Q: What does r2SCAN give for BaLaPt8B2 in No. 191?
A: The occupation n_5p per Ba atom is 5.9, the occupied Ba 5p band centre relative to E_F is -12.75 eV, the occupation n_5d per La atom is 2.0, the occupied La 5d band centre relative to E_F is -4.12 eV, the occupation n_4f per La atom is 0.2 and the occupied La 4f band centre relative to E_F is -3.04 eV.

Task: estimate the r²SCAN+rVV10 result for Sb2Po2S in No. 166.
Answer: solar absorptance α_s (opaque) 37 %, luminous transmittance of a 10 nm thick film 7 %, hyperbolic window width 0.00 eV and average interband ε₂ between 800 and 2500 nm 22

Q: What does r2SCAN give for ScZr2Sb2 in No. 127?
A: The Fermi-level density of states g(E_F) in the presence of SOC is 0.52 per eV per atom.

Task: estimate the r2SCAN result for NbMnPd2 in No. 123.
Answer: resistivity–mean free path product along the worst axis 17.3 ×10⁻¹⁶ Ω m² and current spin polarization -54 %

Q: What does r2SCAN give for YMg2MnH8 in No. 164?
A: The distance to the convex hull is 17 meV atom⁻¹, the cohesive energy per atom is 2.85 eV per atom and the crystallographic density D_x is 3.28 g cm⁻³.

Q: What does r²SCAN+U give for MgCrSi2O6 in No. 61?
A: The electric field gradient (EFG) V_zz at magnesium nuclei is -0.66 ×10²¹ V/m², the asymmetry parameter η of the Mg EFG tensor is 0.69, the magnitude of e²qQ/h at the Mg site is 3.17 MHz, the maximum magnesium nuclear quadrupole resonance (NQR) frequency is 0.882 MHz, the electric field gradient (EFG) V_zz at chromium nuclei is -4.64 ×10²¹ V/m² and the asymmetry parameter η of the Cr EFG tensor is 0.54.

Q: What does r²SCAN shifted to the HSE06 gap give for EuZnAsF in No. 129?
A: The theoretical absorption onset relative to the band gap is 0.08 eV, the optical absorption edge at 10 μm⁻¹ (direct transitions only) is 1.69 eV, the absorption coefficient at 589 nm from direct transitions is 8.5 per μm and the theoretical maximum power conversion efficiency of a 0.5 μm thick solar cell from direct absorption is 31.0 %.

Q: What does r2SCAN give for CoZnSn in No. 63?
A: The mean Bader basin volume V_Bader of Co is 13.5 Å³, the mean Bader basin volume V_Bader of Zn is 12.7 Å³ and the mean Bader basin volume V_Bader of Sn is 19.8 Å³.

Q: What does r2SCAN give for LaMgPt in No. 11?
A: The mean atomic volume is 23.4 Å3/atom.

Task: estimate the r²SCAN+U result for Hg3MoSe2F6 in No. 2.
Answer: magnetic moment at the Mo site 1.10 μB

Task: estimate the r2SCAN result for FeNi3Rh2 in C2/m.
Answer: electric field gradient (EFG) V_zz at iron nuclei 3.81 ×10²¹ V/m², asymmetry parameter η of the Fe EFG tensor 0.39, electric field gradient (EFG) V_zz at rhodium nuclei -1.19 ×10²¹ V/m² and asymmetry parameter η of the Rh EFG tensor 0.02

Task: estimate the r²SCAN+rVV10 result for CH3KN2O in Pbca.
Answer: occupation n_3p per K atom 6.0, DOS-weighted average of E − E_VBM over occupied K 3p states -11.90 eV, occupation n_2p per C atom 1.7, DOS-weighted average of E − E_VBM over occupied C 2p states -5.61 eV, occupation n_2p per O atom 4.8 and DOS-weighted average of E − E_VBM over occupied O 2p states -2.63 eV